First-principles data

With DFT-PBEsol, we obtain for Pt2TaW (space group No. 12) a volume of 15.5 Å³ per atom.
Calculations on AlCu2 (space group No. 164) with PET-OMAD-S (machine-learned potential) yield a volume of 12.3 Å³ per atom.
With DFT-r2SCAN, we obtain for C4Sc2Zr3 (space group No. 12) a volume of 14.6 Å³ per atom.
With DFT-PBEsol, we obtain for BGa3InP5 (space group No. 8) a volume of 19.3 Å³ per atom.
Calculations on Au2BaGeTe4 (space group No. 23) with DFT-HSE06 yield a volume of 34.3 Å³ per atom.
With DFT-HSE06, we obtain for LaO6ScY2 (space group No. 8) a volume of 13.9 Å³ per atom.
With DFT-PBEsol, we obtain for CoFe2MnPt2 (space group No. 99) (remark: doubtful) a volume of 12.3 Å³ per atom.
With r2SCAN+D3(BJ), we obtain for S2Se6Sn3Ta (space group No. 10) a volume of 25.0 Å³ per atom.
With PET-OMat-S (machine-learned potential), we obtain for Au4Sc (space group No. 87) a volume of 18.1 Å³ per atom.
With PET-OMat-S (machine-learned potential), we obtain for SrPtSbAs (space group Amm2) a volume of 25.1 Å³ per atom.
Calculations on La2Ta4Si3GeC2 (space group I4mm) with PET-MAD-S 1.6 (machine-learned potential) yield a volume of 17.5 Å³ per atom.
Calculations on B4Co3Ni (space group No. 6) with optPBE-vdW yield a volume of 7.9 Å³ per atom.
With DFT-PBEsol, we obtain for C2N2TaTi3 (space group No. 166) a volume of 9.9 Å³ per atom.
With DFT-PBEsol, we obtain for CoCu2Sc3 (space group No. 123) a volume of 15.9 Å³ per atom.
With DFT-r2SCAN, we obtain for GeNiSiZr2 (space group No. 12) a volume of 16.4 Å³ per atom.
With r2SCAN+D3(BJ), we obtain for Al2Ga2In2SeTe5 (space group No. 8) a volume of 31.7 Å³ per atom.